Calculated properties

Ru(0001) (clean surface), reaction C2H5S* + H2 → C2H6S + H* at a full inhibitor layer of diethyl sulfide (bound by Et2S → C2H5S* + C2H5*; 2.5 per nm²), 1.57 nm² cell | r²SCAN+rVV10 (remark: the reference surface relaxed to a lower form) | H–S separation at the saddle point for the bond that forms: 1.46 Å | interatomic H–H distance at the TS for a bond that breaks: 1.26 Å | smallest of the 3 scissile sulfur–ruthenium bond distances at the transition state: 2.30 Å | longest of the 3 scissile S–Ru bond lengths in the TS geometry: 3.09 Å | lower bound on the saddle-point imaginary frequency: 883 cm^-1 | zero-point energy correction to the transition-state energy relative to the separated reactants: 0.05 eV